With r2SCAN+rVV10, we obtain for magnesium-doped Hf$_{0.25}$Zr$_{0.75}$O$_2$, antipolar orthorhombic phase (Pbca), 6.25% of cation sites doped, 3.12% of oxygen sites vacant as compensation (stress-free, Zr$_{23}$Hf$_7$Mg$_2$O$_{62}$ SQS supercell, one configuration) an average QTAIM atomic charge of Mg of 1.77 e, an average QTAIM atomic charge of Zr of 2.68 e, an average QTAIM atomic charge of Hf of 2.72 e and an average QTAIM atomic charge of O of -1.36 e.